DFT results

crystal	case	functional	remark	log10 of the zero-point-corrected reverse rate per second (at 125 °C)	log10 of the zero-point-corrected reverse rate per second (at 400 °C)
normal Si-O bond close to the Si(001)/SiO2 interface	0.7 Å into the amorphous SiO2 from interface 1, total charge 0, reaction: among the atoms of Si-O + HF, a step that breaks F-H and forms Si-F and O-H	r2SCAN+rVV10 + transition-state theory with a kT/h prefactor	one path at one site in one model; a more direct path may be much lower; not checked against measurements	9.7	11.2